Calculated properties

crystal, space group, case, functional, computed energy band gap [eV], observed
tetragonal HfZr2NbN4, P4/mmm, "(110) surface, 9.0 Å slab", HSE06, 0.00, -
rhombohedral NbMo6, R-3m, "(0001) surface, 12.7 Å slab", PBEsol+DMFT, 0.00, -
tetragonal AuZn2Ga, P4/mmm, -, HSE06, 0.00, -
orthorhombic Cu2GeS2Te, Imm2, "(100) surface, 3.9 Å slab", PBEsol, 0.32, -
hexagonal MgRuO3, P6322, -, HSE06, 0.00, -
triclinic CsCN4O2, P-1, -, HSE06, 2.68, -
CuNbO3, R-3, -, r2SCAN, 1.30, CuNbO3 (phase not stated): band gap = 2.0 eV (approximate)
CeC2, -, "(110) film, about 10 Å thick", HSE06, 0.00, -
ZrMo2SiC4, P3m1, "(11-20) surface, 5.1 Å film", r2SCAN, 0.00, -
tetragonal Ti8Ta, I4/mmm, "(110) surface, 12.2 Å slab", PBEsol, 0.00, -
HfTaC2, P4/nmm, -, HLE17, 0.00, -
tetragonal NpCu2Ge2, I4/mmm, "(100) surface, 4.0 Å slab", HSE06, 0.00, -
tetragonal Mg2LaZn2, I4/mmm, "(100) surface, 4.3 Å slab", HSE06, 0.00, -
monoclinic MgHgZnTe3, Cm, -, HSEsol, 1.53, -
tetragonal NbRh2Al3, P4/mmm, "(110) surface, 8.3 Å slab", MS-PBEl, 0.00, -
BaZnAl2, R-3m, "(11-20) surface, 6.5 Å film", PBEsol, 0.00, -
orthorhombic Cu2GeSeTe2, Imm2, "(100) surface, 8.5 Å slab", HSE06, 0.00, -
Sc3Pt2Al, Immm, "(100) surface, 7.1 Å film", HISS+SOC, 0.00, -
trigonal WMoCrC3, P3m1, "(11-20) surface, 4.3 Å slab", HSEsol, 0.00, -
SnBiSe3, P21/m, "(010) surface, 8.1 Å film", r2SCAN, 1.09, -
ilmenite-type ZnTiO3, R-3, "(10-11) surface, 8.4 Å slab", HSE06, 4.58, bulk ZnTiO3 (R-3): band gap = 3.06 eV
Ti3TaRu4, P4/mmm, "(110) surface, 4.3 Å film", PBEsol, 0.00, -
C15 TiCo2, -, -, revTPSS, 0.00, -
Be2ZnCdSTe3, C2, -, PBE0, 2.80, -
orthorhombic MgZn2S2Te, Imm2, "(010) surface, 10.2 Å slab", PBEsol, 1.17, -
tetragonal ordered Hf0.8Zr0.2C, I4/mmm, "(110) surface, 6.9 Å slab", HSE06, 0.00, -
monoclinic CdSr3CaO5, Cm, -, HSE06, 3.97, -
tetragonal ZnAl, P4/mmm, "(110) surface, 9.9 Å slab", SOGGA, 0.00, -
tetragonal ordered ZnSe0.5Te0.5, I-42m, -, HSE06, 2.13, "ZnSe0.5Te0.5 (alloy, F-43m): band gap = 2.3 eV"
orthorhombic V2Rh3, Immm, "(110) surface, 8.6 Å slab", vdW-DF3-opt2, 0.00, -
trigonal YbZn2As2, P-3m1, "(11-20) surface, 6.2 Å slab", HISS, 1.12, -
rhombohedral CaScBi2, R-3m, "(10-10) surface, 12.2 Å slab", WC, 0.00, -